Relaxed structures from a DFT study of Hf on Si's site at the 30° Shockley partial in Si (Fd-3m)

They can include metastable forms and reference structures, such as a clean host or a free molecule. Learned potentials proposed many of the starting structures, and made any amorphous part.

The defect in the perfect supercell (HfSi575, charge +2), relaxed in r2SCAN:
576
Lattice="20.0042 -18.8602 0 20.0042 18.8602 0 0 0 15.3993" pbc="T T T"
Si 20.004 -16.502 0.001
Si 22.227 -15.716 0
Si 15.555 -13.368 -0.001
Si 22.219 -13.36 0
Si 17.776 -12.579 0
Si 24.441 -12.574 0.003
Si 11.114 -10.221 -0.001
Si 17.774 -10.22 0
Si 24.427 -10.218 0.002
Si 13.335 -9.434 -0.001
Si 19.995 -9.431 0.001
Si 26.644 -9.418 0.021
Si 13.334 -7.074 -0.001
Si 19.99 -7.073 0
Si 26.611 -7.065 0.019
Si 8.896 -6.287 -0.001
Si 15.554 -6.286 0
Si 22.21 -6.284 0.002
Si 28.817 -6.274 0.048
Si 8.894 -3.928 0
Si 15.555 -3.927 0
Si 22.214 -3.927 0
Si 28.868 -3.921 0.008
Si 35.588 -3.92 0.014
Si 4.456 -3.14 0
Si 11.115 -3.14 -0.001
Si 17.776 -3.14 -0.001
Si 24.436 -3.14 0.002
Si 4.452 -0.781 0
Si 11.114 -0.781 0
Si 17.778 -0.781 -0.001
Si 24.442 -0.784 0
Si 37.794 -0.783 0.003
Si 0.008 0.003 0
Si 6.674 0.006 0
Si 13.335 0.005 -0.001
Si 20.001 0.002 0
Si 26.665 -0.001 0
Si 33.34 -0.029 -0.001
Si 6.67 2.366 0.001
Si 13.337 2.365 0.001
Si 20.005 2.36 0
Si 26.669 2.355 -0.001
Si 22.227 3.145 0
Si 35.561 3.13 0
Si 8.894 3.153 0
Si 8.887 5.517 0.003
Si 15.566 5.517 -0.001
Si 22.231 5.501 0
Si 17.791 6.291 -0.001
Si 24.453 6.287 0
Si 31.118 6.278 -0.001
Si 17.796 8.646 0.001
Si 24.456 8.644 0
Si 11.107 8.674 0.009
Si 20.018 9.436 -0.001
Si 26.678 9.428 -0.001
Si 20.022 11.792 0.002
Si 26.68 11.786 -0.001
Si 15.642 12.587 0.033
Si 22.243 12.578 0
Si 22.238 14.935 0.001
Si 17.805 15.724 0.003
Si 13.38 9.443 0.072
Si 13.408 11.939 0.103
Si 18.893 -15.717 1.926
Si 18.888 -13.361 1.926
Si 25.555 -13.358 1.926
Si 14.446 -12.58 1.924
Si 21.11 -12.574 1.926
Si 14.444 -10.22 1.924
Si 21.104 -10.217 1.926
Si 27.774 -10.215 1.93
Si 10.005 -9.434 1.924
Si 16.665 -9.431 1.925
Si 23.324 -9.427 1.93
Si 29.993 -9.411 1.939
Si 10.005 -7.075 1.923
Si 16.662 -7.072 1.925
Si 23.307 -7.071 1.933
Si 29.996 -7.059 1.933
Si 12.225 -6.287 1.924
Si 18.882 -6.285 1.926
Si 25.521 -6.28 1.944
Si 5.564 -3.928 1.925
Si 12.224 -3.927 1.924
Si 18.884 -3.926 1.925
Si 25.543 -3.925 1.928
Si 32.234 -3.92 1.945
Si 7.785 -3.141 1.925
Si 14.445 -3.14 1.924
Si 21.106 -3.141 1.925
Si 27.765 -3.137 1.936
Si 34.459 -3.143 1.932
Si 1.118 -0.782 1.926
Si 7.783 -0.782 1.925
Si 14.446 -0.78 1.924
Si 21.11 -0.784 1.925
Si 27.775 -0.783 1.926
Si 34.457 -0.787 1.93
Si 3.34 0.003 1.925
Si 10.004 0.005 1.924
Si 16.667 0.006 1.923
Si 23.332 0.002 1.925
Si 30.007 -0.029 1.917
Si 36.679 0 1.927
Si 30.011 2.338 1.915
Si 3.334 2.36 1.925
Si 10.002 2.365 1.925
Si 16.671 2.366 1.922
Si 23.337 2.358 1.925
Si 36.675 2.356 1.927
Si 5.556 3.146 1.926
Si 18.894 3.146 1.924
Si 25.56 3.142 1.924
Si 32.229 3.13 1.923
Si 12.223 3.153 1.921
Si 12.223 5.517 1.927
Si 18.9 5.503 1.925
Si 25.563 5.499 1.924
Si 32.229 5.492 1.923
Si 7.773 6.291 1.93
Si 14.45 6.283 1.925
Si 21.122 6.289 1.925
Si 27.787 6.28 1.923
Si 21.125 8.645 1.925
Si 27.788 8.639 1.923
Si 16.704 9.443 1.93
Si 23.347 9.432 1.924
Si 23.351 11.789 1.925
Si 18.935 12.581 1.938
Si 25.572 12.573 1.925
Si 18.91 14.936 1.93
Si 21.13 15.722 1.927
Si 32.219 -6.273 1.993
Si 14.49 8.642 1.987
Si 16.722 11.796 1.956
Si 22.222 -13.358 3.85
Si 11.114 -10.221 3.848
Si 13.335 -9.432 3.849
Si 13.333 -7.073 3.849
Si 8.898 -6.288 3.849
Si 15.552 -6.284 3.849
Si 8.895 -3.929 3.849
Si 15.554 -3.925 3.85
Si 11.115 -3.141 3.849
Si 17.774 -3.138 3.849
Si 11.114 -0.782 3.849
Si 17.777 -0.779 3.849
Si 6.672 0.002 3.85
Si 13.334 0.007 3.848
Si 20 0.003 3.849
Si 13.335 2.367 3.848
Si 20.005 2.36 3.849
Si 26.671 2.358 3.849
Si 15.558 3.146 3.848
Si 22.227 3.145 3.849
Si 28.897 3.13 3.844
Si 22.232 5.501 3.849
Si 28.899 5.491 3.845
Si 24.454 6.286 3.849
Si 31.119 6.28 3.848
Si 24.457 8.643 3.849
Si 26.68 9.425 3.85
Si 26.683 11.784 3.849
Si 20.005 -16.501 3.85
Si 22.227 -15.715 3.85
Si 15.557 -13.361 3.85
Si 17.779 -12.573 3.85
Si 24.445 -12.571 3.851
Si 17.775 -10.216 3.85
Si 24.441 -10.215 3.85
Si 19.996 -9.428 3.851
Si 26.662 -9.423 3.853
Si 19.987 -7.071 3.853
Si 26.657 -7.068 3.852
Si 22.205 -6.283 3.856
Si 28.88 -6.278 3.856
Si 22.215 -3.926 3.851
Si 28.887 -3.922 3.853
Si 35.575 -3.923 3.855
Si 4.455 -3.141 3.85
Si 24.436 -3.138 3.853
Si 31.109 -3.135 3.859
Si 4.45 -0.784 3.85
Si 24.443 -0.782 3.85
Si 31.118 -0.782 3.853
Si 37.792 -0.783 3.851
Si 0.006 0.003 3.85
Si 26.665 0.003 3.852
Si 33.341 0 3.851
Si 6.667 2.359 3.85
Si 33.342 2.356 3.85
Si 8.889 3.146 3.851
Si 35.563 3.143 3.85
Si 8.887 5.503 3.852
Si 15.568 5.504 3.854
Si 11.108 6.291 3.853
Si 17.79 6.287 3.851
Si 11.11 8.646 3.855
Si 17.799 8.642 3.858
Si 13.327 9.444 3.87
Si 20.02 9.433 3.852
Si 13.35 11.796 3.881
Si 20.034 11.79 3.859
Si 15.573 12.582 3.857
Si 22.251 12.577 3.854
Si 22.239 14.934 3.851
Si 17.793 15.721 3.852
Si 18.894 -15.715 5.775
Si 18.89 -13.358 5.775
Si 25.556 -13.358 5.774
Si 14.446 -12.575 5.775
Si 21.112 -12.572 5.775
Si 14.444 -10.217 5.775
Si 21.108 -10.215 5.775
Si 27.776 -10.214 5.774
Si 10.006 -9.435 5.775
Si 16.665 -9.429 5.775
Si 23.33 -9.426 5.775
Si 29.996 -9.421 5.775
Si 10.005 -7.075 5.774
Si 16.659 -7.071 5.775
Si 23.325 -7.07 5.774
Si 30 -7.066 5.774
Si 12.225 -6.287 5.774
Si 18.877 -6.282 5.774
Si 25.546 -6.281 5.775
Si 32.222 -6.276 5.775
Si 5.566 -3.929 5.775
Si 12.224 -3.927 5.775
Si 18.883 -3.924 5.774
Si 25.55 -3.925 5.774
Si 32.232 -3.922 5.774
Si 7.786 -3.142 5.775
Si 14.444 -3.138 5.775
Si 21.105 -3.138 5.774
Si 27.772 -3.138 5.774
Si 34.456 -3.138 5.775
Si 1.117 -0.783 5.775
Si 7.782 -0.784 5.775
Si 14.444 -0.778 5.775
Si 21.11 -0.782 5.775
Si 27.779 -0.782 5.774
Si 34.456 -0.783 5.775
Si 3.339 0.002 5.775
Si 10.003 0.002 5.775
Si 16.666 0.005 5.774
Si 23.332 0.004 5.775
Si 30 0.003 5.774
Si 36.679 0.002 5.775
Si 3.334 2.359 5.774
Si 10.002 2.36 5.775
Si 16.671 2.364 5.775
Si 23.337 2.36 5.775
Si 30.006 2.357 5.774
Si 36.676 2.359 5.775
Si 5.556 3.145 5.775
Si 12.223 3.147 5.775
Si 18.894 3.144 5.775
Si 25.561 3.144 5.774
Si 32.229 3.141 5.775
Si 12.225 5.504 5.774
Si 18.901 5.5 5.775
Si 25.564 5.5 5.775
Si 32.229 5.498 5.775
Si 7.773 6.29 5.774
Si 14.448 6.286 5.775
Si 21.123 6.287 5.775
Si 27.789 6.275 5.775
Si 14.462 8.641 5.775
Si 21.129 8.642 5.775
Si 27.79 8.636 5.775
Si 16.68 9.437 5.775
Si 23.35 9.431 5.775
Si 16.689 11.793 5.775
Si 23.36 11.787 5.774
Si 18.912 12.579 5.775
Si 25.578 12.573 5.775
Si 18.905 14.935 5.775
Si 21.127 15.72 5.775
Si 20.005 -16.501 7.699
Si 22.227 -15.715 7.699
Si 15.557 -13.361 7.699
Si 22.223 -13.358 7.699
Si 17.779 -12.573 7.699
Si 24.445 -12.571 7.698
Si 11.115 -10.221 7.701
Si 17.775 -10.216 7.699
Si 24.441 -10.215 7.699
Si 13.335 -9.432 7.7
Si 19.996 -9.428 7.698
Si 26.662 -9.423 7.696
Si 13.333 -7.073 7.7
Si 19.988 -7.07 7.696
Si 26.657 -7.067 7.697
Si 8.898 -6.288 7.7
Si 15.552 -6.284 7.7
Si 22.206 -6.282 7.693
Si 28.88 -6.278 7.692
Si 8.895 -3.929 7.7
Si 15.554 -3.925 7.7
Si 22.215 -3.926 7.698
Si 28.888 -3.922 7.696
Si 35.575 -3.923 7.694
Si 4.456 -3.141 7.699
Si 11.115 -3.141 7.7
Si 17.774 -3.138 7.7
Si 24.436 -3.138 7.696
Si 31.109 -3.134 7.689
Si 4.45 -0.784 7.699
Si 11.114 -0.782 7.7
Si 17.777 -0.779 7.7
Si 24.443 -0.782 7.699
Si 31.118 -0.782 7.696
Si 37.792 -0.783 7.698
Si 0.006 0.003 7.699
Si 6.672 0.002 7.699
Si 13.334 0.007 7.702
Si 20 0.003 7.7
Si 26.665 0.003 7.697
Si 33.341 0 7.698
Si 6.668 2.36 7.699
Si 13.335 2.367 7.701
Si 20.005 2.36 7.7
Si 26.671 2.358 7.7
Si 33.342 2.356 7.699
Si 8.889 3.146 7.699
Si 15.558 3.146 7.702
Si 22.227 3.145 7.7
Si 28.897 3.13 7.705
Si 35.564 3.143 7.699
Si 8.887 5.503 7.697
Si 15.568 5.504 7.695
Si 22.232 5.501 7.7
Si 28.899 5.491 7.704
Si 11.108 6.291 7.696
Si 17.79 6.287 7.699
Si 24.454 6.286 7.7
Si 31.119 6.28 7.701
Si 11.11 8.646 7.694
Si 17.799 8.643 7.691
Si 24.457 8.643 7.7
Si 13.327 9.444 7.679
Si 20.02 9.434 7.698
Si 26.68 9.426 7.7
Si 13.35 11.796 7.668
Si 20.034 11.79 7.69
Si 26.683 11.785 7.7
Si 15.573 12.582 7.692
Si 22.251 12.577 7.695
Si 22.239 14.934 7.698
Si 17.793 15.721 7.698
Si 18.893 -15.717 9.624
Si 18.889 -13.36 9.624
Si 25.555 -13.357 9.623
Si 14.446 -12.58 9.625
Si 21.11 -12.573 9.623
Si 14.444 -10.22 9.625
Si 21.104 -10.217 9.623
Si 27.774 -10.214 9.619
Si 10.005 -9.434 9.625
Si 16.665 -9.431 9.624
Si 23.324 -9.427 9.619
Si 29.993 -9.411 9.61
Si 10.005 -7.074 9.626
Si 16.662 -7.072 9.624
Si 23.308 -7.071 9.616
Si 29.996 -7.059 9.616
Si 12.225 -6.286 9.626
Si 18.882 -6.284 9.624
Si 25.521 -6.279 9.605
Si 32.219 -6.273 9.557
Si 5.564 -3.928 9.624
Si 12.225 -3.927 9.625
Si 18.885 -3.926 9.624
Si 25.543 -3.924 9.62
Si 32.234 -3.919 9.604
Si 7.785 -3.141 9.625
Si 14.445 -3.14 9.625
Si 21.106 -3.14 9.623
Si 27.765 -3.136 9.613
Si 34.459 -3.142 9.618
Si 1.118 -0.782 9.623
Si 7.783 -0.782 9.624
Si 14.446 -0.78 9.625
Si 21.11 -0.783 9.624
Si 27.775 -0.783 9.623
Si 34.458 -0.787 9.619
Si 3.34 0.003 9.624
Si 10.004 0.005 9.625
Si 16.667 0.007 9.627
Si 23.332 0.002 9.624
Si 30.007 -0.029 9.632
Si 36.68 0 9.623
Si 30.011 2.338 9.634
Si 3.334 2.36 9.624
Si 10.002 2.365 9.624
Si 16.671 2.366 9.627
Si 23.337 2.359 9.625
Si 36.675 2.356 9.623
Si 5.557 3.146 9.623
Si 18.894 3.146 9.625
Si 25.56 3.143 9.625
Si 32.229 3.13 9.627
Si 12.223 3.154 9.628
Si 12.223 5.517 9.622
Si 18.9 5.503 9.624
Si 25.563 5.499 9.625
Si 32.229 5.492 9.627
Si 7.773 6.291 9.619
Si 14.45 6.283 9.624
Si 21.122 6.289 9.625
Si 27.787 6.28 9.626
Si 14.49 8.642 9.562
Si 21.125 8.645 9.624
Si 27.788 8.639 9.626
Si 16.704 9.443 9.619
Si 23.348 9.432 9.625
Si 16.722 11.796 9.593
Si 23.351 11.789 9.624
Si 18.935 12.581 9.611
Si 25.572 12.574 9.624
Si 18.91 14.936 9.619
Si 21.13 15.722 9.623
Si 13.408 11.939 11.446
Si 20.004 -16.502 11.549
Si 22.227 -15.716 11.549
Si 22.219 -13.36 11.549
Si 17.776 -12.579 11.549
Si 24.441 -12.573 11.546
Si 17.774 -10.219 11.549
Si 24.427 -10.218 11.547
Si 13.335 -9.434 11.55
Si 19.995 -9.43 11.549
Si 26.645 -9.418 11.527
Si 13.334 -7.074 11.55
Si 19.99 -7.072 11.549
Si 26.612 -7.065 11.53
Si 8.896 -6.287 11.55
Si 15.554 -6.286 11.549
Si 22.21 -6.284 11.547
Si 28.818 -6.274 11.501
Si 8.894 -3.928 11.55
Si 15.555 -3.927 11.549
Si 22.215 -3.927 11.549
Si 28.868 -3.921 11.541
Si 35.588 -3.92 11.535
Si 4.456 -3.139 11.549
Si 11.115 -3.14 11.55
Si 17.776 -3.14 11.549
Si 24.436 -3.14 11.547
Si 4.452 -0.781 11.549
Si 11.114 -0.781 11.549
Si 17.778 -0.781 11.55
Si 24.442 -0.784 11.549
Si 37.795 -0.783 11.546
Si 0.009 0.003 11.549
Si 6.674 0.006 11.549
Si 13.336 0.005 11.55
Si 20.001 0.003 11.549
Si 26.665 -0.001 11.549
Si 6.67 2.366 11.549
Si 13.337 2.366 11.549
Si 20.005 2.36 11.549
Si 26.669 2.356 11.55
Si 22.227 3.145 11.549
Si 35.561 3.131 11.55
Si 8.894 3.154 11.549
Si 8.887 5.517 11.546
Si 22.231 5.502 11.549
Si 24.453 6.287 11.55
Si 17.796 8.646 11.549
Si 24.456 8.644 11.549
Si 11.107 8.674 11.54
Si 13.38 9.443 11.477
Si 26.678 9.428 11.55
Si 20.023 11.792 11.547
Si 26.68 11.787 11.55
Si 15.642 12.587 11.516
Si 22.244 12.578 11.549
Si 22.238 14.935 11.549
Si 17.805 15.724 11.546
Si 15.555 -13.368 11.55
Si 11.114 -10.221 11.55
Si 31.119 -3.225 11.559
Si 31.125 -0.828 11.565
Si 33.34 -0.028 11.55
Si 33.339 2.341 11.552
Si 28.895 3.13 11.551
Si 15.557 3.153 11.553
Si 15.566 5.517 11.55
Si 28.898 5.492 11.551
Si 11.117 6.299 11.557
Si 17.791 6.291 11.55
Si 31.118 6.278 11.55
Si 20.018 9.436 11.55
Si 18.886 -15.729 13.474
Si 18.883 -13.368 13.474
Si 25.548 -13.355 13.474
Si 14.445 -12.581 13.474
Si 21.107 -12.578 13.474
Si 14.444 -10.221 13.474
Si 21.102 -10.219 13.474
Si 27.702 -10.217 13.474
Si 10.005 -9.434 13.474
Si 16.665 -9.433 13.474
Si 23.323 -9.429 13.474
Si 29.917 -9.419 13.474
Si 10.005 -7.074 13.474
Si 16.662 -7.073 13.474
Si 23.315 -7.072 13.474
Si 29.869 -6.922 13.474
Si 12.225 -6.287 13.474
Si 18.882 -6.285 13.474
Si 25.534 -6.281 13.474
Si 32.23 -4.041 13.474
Si 5.564 -3.927 13.474
Si 12.225 -3.927 13.474
Si 18.885 -3.927 13.474
Si 25.543 -3.925 13.474
Si 34.445 -3.225 13.474
Si 7.785 -3.14 13.474
Si 14.445 -3.14 13.474
Si 21.106 -3.141 13.474
Si 27.766 -3.144 13.474
Si 1.119 -0.782 13.474
Si 7.782 -0.781 13.474
Si 14.446 -0.78 13.474
Si 21.11 -0.784 13.474
Si 27.773 -0.788 13.474
Si 34.437 -0.828 13.474
Si 3.342 0.003 13.474
Si 10.004 0.005 13.474
Si 16.668 0.005 13.474
Si 23.332 0.002 13.474
Si 30.004 -0.029 13.474
Si 36.669 -0.03 13.474
Si 30.008 2.34 13.474
Si 36.664 2.338 13.474
Si 3.334 2.361 13.474
Si 10.002 2.365 13.474
Si 16.672 2.365 13.474
Si 23.337 2.358 13.474
Si 5.559 3.146 13.474
Si 12.225 3.145 13.474
Si 18.895 3.146 13.474
Si 25.559 3.143 13.474
Si 32.228 3.128 13.474
Si 12.226 5.507 13.474
Si 18.901 5.503 13.474
Si 25.563 5.5 13.474
Si 32.228 5.491 13.474
Si 7.774 6.284 13.474
Si 14.44 6.299 13.474
Si 21.122 6.289 13.474
Si 27.786 6.28 13.474
Si 21.126 8.646 13.474
Si 27.788 8.64 13.474
Si 14.463 8.674 13.474
Si 16.694 9.449 13.474
Si 23.348 9.433 13.474
Hf 12.218 10.91 13.475
Si 16.694 11.801 13.474
Si 23.351 11.79 13.474
Si 18.918 12.582 13.474
Si 25.572 12.575 13.474
Si 18.907 14.938 13.474
Si 21.13 15.722 13.474
Si 31.119 -3.225 15.389
Si 31.125 -0.828 15.384
Si 33.339 2.34 15.397
Si 28.895 3.13 15.397
Si 15.557 3.153 15.396
Si 28.897 5.492 15.398
Si 11.117 6.299 15.391
